{"formula": "*MoF2 → *MoF + *F over Mo(321)", "xc": "harmonic transition-state theory on RPBE//rev-vdW-DF2", "log10 of the forward rate constant in s⁻¹ (200 °C)": 13.0, "log10 of the forward rate constant in s⁻¹ (300 °C)": 13.1, "log10 of the forward rate constant in s⁻¹ (400 °C)": 13.1, "log10 of the backward rate constant in s⁻¹ (300 °C, per site at unit coverages)": 4.8}
{"formula": "a free-standing (001) film of 6 cation layers cut from β (C2/m) Ga2O3", "case": "indexed on a 12.2 × 3.0 × 5.8 Å cell, 2×1 cell, with 2 HF taken up on each face per 37 Å² cell", "xc": "r²SCAN+rVV10", "remark": "not checked against measurements", "mean bond length of OH bound to 2 cations (at the surface) [Å]": 1.92, "mean Bader charge of OH bound to 2 cations (at the surface) [e]": -0.63}
{"formula": "(111)-cut slab of cubic ZrO2 (P-43m) with 5 cationic layers and vacuum on both sides", "case": "with 2 H2O taken up on each face per 45 Å² cell", "xc": "LDA on r²SCAN+rVV10 geometries", "remark": "not checked against measurements; the film left that phase as it relaxed, and what it became depends on the search; sensitive to the arrangement of H", "magnitude of the difference between its faces' vacuum levels [eV]": 0.18}
{"formula": "low-density amorphous InGaZnO4 (5.53 g/cm³)", "case": "O atom (bonded to 3 In and 1 Zn; 3.27 Å from the defect) at an O vacancy holding two H (charge +2; as one H on metal and a hydroxyl; the missing O was bonded to 1 In, 1 Ga and 1 Zn; nearest metals Zn at 1.9 Å, In at 2.1 Å, Ga at 2.7 Å, Zn at 3.4 Å and Zn at 3.4 Å)", "xc": "DFT (r2SCAN)", "remark": "not checked against measurements; a learned potential made the glass; without the cell's charged background, about 0.2 eV higher per unit of positive charge; with the core hole its sign may differ", "initial-state O 1s binding-energy shift (relative to its element's mean in the defect-free film) [eV]": -0.10, "initial-state O 1s binding-energy shift (relative to the same atom without the defect) [eV]": 0.17}